Formula & Case & Method & Remark & avg. bond length (stretching bonds) [Å] & Cartesian harmonic force constant k coupling the two atoms along their bond [eV/Å²] & H···O hydrogen-bond length [Å] \\
\hline
hydroxylated α-cristobalite SiO$_{2}$(101) (single silanols, 4.9 OH/nm²) & band of the O-H stretch of hydrogen-bonded OH bonded to Si (one mode per cell) at the reacting site after the step O-Ru(C5H5)* + H2O → O-Ru(OH)* + CpH (earlier: RuCp2 binds at O-H and loses Cp as CpH), 1.6 nm² per periodic cell & r2SCAN+rVV10 & the product may have lower forms & 0.982 & 38.7 & 1.73 \\